First-principles data

Al2CuRh in Fm-3m, #225 by PBEsol+DMFT => maximum PM-phase persistent d-shell moment 0.043 μB, maximum equal-time d-shell moment 1.067 μB, quasiparticle mass enhancement 1.035
SnLaZn in P4/nmm, #129 by r²SCAN => heat of formation -0.6 eV per atom
TiBi2O5 in Cmc2_1, #36 by r²SCAN => heat of formation -2.1 eV per atom
CdPb3Se3Te in R3m by LDA => hole effective mass (harmonic mean over directions) 0.399 m_e
Ga7P4As2Sb in R3m, #160 by PET-OMat-S (machine-learned potential) => stiffness matrix element C44 35.20 GPa, ν (Hill average) 0.244, empirical-model Hv 5.908 GPa, vL (polycrystal) 5.021 km s⁻¹, polycrystalline shear wave velocity 2.923 km s⁻¹, ΘD (elastic) 340.0 K
GaAl2PdSr2 in P-6m2, #187 by HSE06 => heat of formation -0.5 eV per atom
Hf2Sc2O7 in Fd-3m, #227 by PBEsol => vL (polycrystal) 6.425 km s⁻¹, polycrystalline shear wave velocity 3.505 km s⁻¹, ΘD (elastic) 511.2 K
Ag4NaBr5 in I4/mmm, #139, +1.6% (001) biaxial strain, out-of-plane dimension fixed by MACE-MPA-0 (machine-learned potential) => minimum optical phonon frequency ω_min at the Γ point (imaginary modes negative) 19.29 1/cm
MnP-type NiGe, under uniaxial strain of +3% in the [010] direction by PBEsol => bulk resistivity at room temperature 10 micro-ohm cm [experiment: NiGe (Pnma): resistivity = 15 μΩ cm (film)]
WZ GaAs by HSE06 => calculated bandgap energy 1.4 eV [experiment: GaAs (phase not stated): band gap = 1.43 eV (near room temperature)]
HfTi4S10 in C2/m by r2SCAN+rVV10 (remark: without LO-TO splitting) => highest-frequency Γ mode without LO–TO splitting 375 1/cm
HgMgLiSb in F-43m, #216, lattice fixed to that of LiMgHgBi by r2SCAN+D3(BJ) => calculated smallest valence-to-conduction band gap at the same k-point 0.531 eV